Calculated properties

[LDA] Si (P43212): lowest photon energy hν with α ≥ 10 μm⁻¹ = 1.659 eV, 589 nm reflectivity = 62.52 %, refractive index at 589 nm = 7.064, extinction coefficient at 589 nm = 3.220, refractive index at 193 nm = 0.679, extinction coefficient at 193 nm = 2.802 [expt.: Si (Fd-3m): refractive index 3.45 (300 K)]
[HSE06] ScN (scandium nitride) (P42/mnm): lowest photon energy hν with α ≥ 10 μm⁻¹ = 4.344 eV, 589 nm reflectivity = 16.23 %, refractive index at 589 nm = 2.350, extinction coefficient at 589 nm = 0.000, refractive index at 193 nm = 2.714, extinction coefficient at 193 nm = 1.554 [expt.: ScN (Fm-3m): refractive index 2.46]
[LAK] ZnSiO3 (zinc metasilicate) (R3c): lowest photon energy hν with α ≥ 10 μm⁻¹ = 6.313 eV, 589 nm reflectivity = 9.166 %, refractive index at 589 nm = 1.868, extinction coefficient at 589 nm = 0.000, refractive index at 193 nm = 2.162, extinction coefficient at 193 nm = 0.167 [expt.: ZnSiO3 (amorphous): refractive index 1.65 (at 589 nm)]
[evGW0@r2SCAN] Al2SeSBrCl (Pm), 1 + 1 superlattice: lowest photon energy hν with α ≥ 10 μm⁻¹ = 6.488 eV, 589 nm reflectivity = 10.25 %, refractive index at 589 nm = 1.942, extinction coefficient at 589 nm = 0.000, refractive index at 193 nm = 2.613, extinction coefficient at 193 nm = 0.128
[SCAN] reidite (zirconium silicate): lowest photon energy hν with α ≥ 10 μm⁻¹ = 4.920 eV, 589 nm reflectivity = 12.24 %, refractive index at 589 nm = 2.076, extinction coefficient at 589 nm = 0.000, refractive index at 193 nm = 2.618, extinction coefficient at 193 nm = 0.525 [expt.: ZrSiO4 (phase not stated): refractive index 1.96 (mean index)]
[HSE06+D3(BJ)] AuO (C2/m): lowest photon energy hν with α ≥ 10 μm⁻¹ = 1.353 eV, 589 nm reflectivity = 22.37 %, refractive index at 589 nm = 2.640, extinction coefficient at 589 nm = 0.595, refractive index at 193 nm = 2.329, extinction coefficient at 193 nm = 1.485
[mBEEF] ordered Cd0.5Hg0.5O (P21/c), 2:2 superlattice: lowest photon energy hν with α ≥ 10 μm⁻¹ = 2.218 eV, 589 nm reflectivity = 21.29 %, refractive index at 589 nm = 2.626, extinction coefficient at 589 nm = 0.444, refractive index at 193 nm = 1.749, extinction coefficient at 193 nm = 1.164
[HSEsol] rutile titanium dioxide (P42/mnm): lowest photon energy hν with α ≥ 10 μm⁻¹ = 4.134 eV, 589 nm reflectivity = 19.15 %, refractive index at 589 nm = 2.556, extinction coefficient at 589 nm = 0.000, refractive index at 193 nm = 1.714, extinction coefficient at 193 nm = 1.666 [expt.: refractive index 2.616 (rutile, at 589 nm, lower of two principal indices)]
[r2SCAN+D4] InSe (indium monoselenide) (Pnnm): lowest photon energy hν with α ≥ 10 μm⁻¹ = 1.916 eV, 589 nm reflectivity = 37.19 %, refractive index at 589 nm = 3.989, extinction coefficient at 589 nm = 0.717, refractive index at 193 nm = 1.619, extinction coefficient at 193 nm = 2.096
[GW (G0W0 from r2SCAN)] ordered La2Se1.5S1.5 (P-1), 2:2 superlattice: lowest photon energy hν with α ≥ 10 μm⁻¹ = 3.116 eV, 589 nm reflectivity = 24.79 %, refractive index at 589 nm = 2.983, extinction coefficient at 589 nm = 0.038, refractive index at 193 nm = 2.444, extinction coefficient at 193 nm = 2.091
[HSE06] Ga2VPO8 (P-4), 2:2 superlattice: lowest photon energy hν with α ≥ 10 μm⁻¹ = 5.508 eV, 589 nm reflectivity = 5.226 %, refractive index at 589 nm = 1.593, extinction coefficient at 589 nm = 0.000, refractive index at 193 nm = 1.575, extinction coefficient at 193 nm = 0.166
[HSE06] SrPbH2O2ClBr (P3m1), 2:2 superlattice: lowest photon energy hν with α ≥ 10 μm⁻¹ = 4.878 eV, 589 nm reflectivity = 9.823 %, refractive index at 589 nm = 1.913, extinction coefficient at 589 nm = 0.000, refractive index at 193 nm = 2.144, extinction coefficient at 193 nm = 1.015
[GW (G0W0 from PBEsol)] ordered Mg0.75Zn0.25Se (P-43m): lowest photon energy hν with α ≥ 10 μm⁻¹ = 4.386 eV, 589 nm reflectivity = 14.36 %, refractive index at 589 nm = 2.220, extinction coefficient at 589 nm = 0.000, refractive index at 193 nm = 2.870, extinction coefficient at 193 nm = 1.470
[r2SCAN] K2TaNbO6 (R3m), 1 + 1 superlattice: lowest photon energy hν with α ≥ 10 μm⁻¹ = 3.497 eV, refractive index at 589 nm = 2.374, extinction coefficient at 589 nm = 0.000 [expt.: KTa0.5Nb0.5O3 (alloy): refractive index 2.275 (film, at 488 nm)]
[B3LYP] Ga2Se2Te (I41md): lowest photon energy hν with α ≥ 10 μm⁻¹ = 3.490 eV, 589 nm reflectivity = 20.40 %, refractive index at 589 nm = 2.648, extinction coefficient at 589 nm = 0.000, refractive index at 193 nm = 2.385, extinction coefficient at 193 nm = 1.910
[PBEsol] LaGaTeSe (Pm), 2:2 superlattice: lowest photon energy hν with α ≥ 10 μm⁻¹ = 1.676 eV, 589 nm reflectivity = 49.60 %, refractive index at 589 nm = 5.131, extinction coefficient at 589 nm = 1.770, refractive index at 193 nm = 1.046, extinction coefficient at 193 nm = 2.364
[M08-SO] SrCdBiH (P4/nmm): lowest photon energy hν with α ≥ 10 μm⁻¹ = 3.849 eV, 589 nm reflectivity = 24.83 %, extinction coefficient at 589 nm = 0.000, refractive index at 193 nm = 2.201, extinction coefficient at 193 nm = 3.162
[r2SCAN] RbKCu2C4 (Pmmm), 2:2 superlattice: lowest photon energy hν with α ≥ 10 μm⁻¹ = 2.400 eV, 589 nm reflectivity = 18.20 %, refractive index at 589 nm = 2.487, extinction coefficient at 589 nm = 0.056, refractive index at 193 nm = 1.503, extinction coefficient at 193 nm = 0.450
[TM] Pb3SnSe2Te2 (Cm): lowest photon energy hν with α ≥ 10 μm⁻¹ = 1.215 eV, 589 nm reflectivity = 62.47 %, refractive index at 589 nm = 5.934, extinction coefficient at 589 nm = 3.894, refractive index at 193 nm = 1.043, extinction coefficient at 193 nm = 1.759
[PBEsol] SrCaTi2O6 (P4/mmm), 1:1 superlattice: lowest photon energy hν with α ≥ 10 μm⁻¹ = 2.717 eV, 589 nm reflectivity = 21.31 %, refractive index at 589 nm = 2.715, extinction coefficient at 589 nm = 0.002, refractive index at 193 nm = 2.138
[r2SCAN] Ba2ZnHgO4 (P21/m), 2:2 superlattice: lowest photon energy hν with α ≥ 10 μm⁻¹ = 3.599 eV, 589 nm reflectivity = 10.67 %, refractive index at 589 nm = 1.970, extinction coefficient at 589 nm = 0.000, refractive index at 193 nm = 2.031, extinction coefficient at 193 nm = 1.315
[MGGAC] SnSiO4 (I41/a): lowest photon energy hν with α ≥ 10 μm⁻¹ = 4.974 eV, 589 nm reflectivity = 9.811 %, refractive index at 589 nm = 1.912, extinction coefficient at 589 nm = 0.000, refractive index at 193 nm = 1.978, extinction coefficient at 193 nm = 0.401
[HSE06] AgCuCdSnS4 (I-4): lowest photon energy hν with α ≥ 10 μm⁻¹ = 2.145 eV, 589 nm reflectivity = 25.88 %, refractive index at 589 nm = 3.004, extinction coefficient at 589 nm = 0.425, refractive index at 193 nm = 2.530, extinction coefficient at 193 nm = 1.119
[HSE06] RbO (Cmce): lowest photon energy hν with α ≥ 10 μm⁻¹ = 4.458 eV, 589 nm reflectivity = 5.811 %, refractive index at 589 nm = 1.635, extinction coefficient at 589 nm = 0.000, refractive index at 193 nm = 1.704, extinction coefficient at 193 nm = 0.088
[r2SCANh] Sc2AlGaN4 (Pm), 2:2 superlattice: lowest photon energy hν with α ≥ 10 μm⁻¹ = 4.758 eV, 589 nm reflectivity = 17.95 %, refractive index at 589 nm = 2.470, extinction coefficient at 589 nm = 0.000, refractive index at 193 nm = 3.220, extinction coefficient at 193 nm = 1.776
[B1WC] InN (indium nitride) (P42/mnm) (remark: doubtful: the result may have an error that comes from the set-up or the analysis): lowest photon energy hν with α ≥ 10 μm⁻¹ = 1.941 eV
[PBE0] AlGaTe3 (Pmm2), 2:2 superlattice: lowest photon energy hν with α ≥ 10 μm⁻¹ = 3.682 eV, 589 nm reflectivity = 19.73 %, refractive index at 589 nm = 2.598, extinction coefficient at 589 nm = 0.000, refractive index at 193 nm = 2.449, extinction coefficient at 193 nm = 2.140
[SG4] BaMg2Sb2 (I4/mmm): lowest photon energy hν with α ≥ 10 μm⁻¹ = 1.388 eV, 589 nm reflectivity = 44.87 %, refractive index at 589 nm = 4.394, extinction coefficient at 589 nm = 1.669, refractive index at 193 nm = 0.627, extinction coefficient at 193 nm = 1.959